DFT results

With DFT-LDA, we obtain for MoSeTe in P-6m2 a CBM effective mass of 0.71 mₑ.